[r²SCAN] CoNi2InSb [P-6m2]: formation energy per atom = -0.01 eV atom⁻¹
[evGW0@PBEsol] CB4Cl6O [R3m, #160], at 1 GPa: calculated Eg = 6.87 eV
[PET-MAD-S 1.6 (machine-learned potential)] Zn3Rh4P [I4/mmm, #139]: wavenumber of the lowest-lying optical phonon at the Brillouin zone centre (negative if imaginary) = 91.48 cm^-1
[r²SCAN] SnPb3SeTe2S [Pmm2, #25], +0.8% biaxial strain in the (001) plane: cell volume per atom = 31.4 Å3/atom
[HLE17] Sn2BaTe3 [P-3m1, #164]: hole conductivity effective mass (directional harmonic mean) = 0.329 mₑ
[LDA] Sn2As3O10 [Cm, #8], on the lattice of Sn2P3O10: DOS near EF (about ±0.4 eV) = 0.186 states/eV per atom
[r²SCAN] Cu3SbTe4 [Pmm2, #25], Aem2 order: DOS near EF (about ±0.4 eV) = 0.445 states/eV per atom
[PET-OMat-S (machine-learned potential)] Pt5LuAs [P4/mmm, #123]: arithmetic mean of the Voigt and Reuss shear moduli = 63.12 GPa, E_Hill = 169.4 GPa, C11 = 245.8 GPa, C12 = 149.3 GPa, C13 = 140.5 GPa, C33 = 253.8 GPa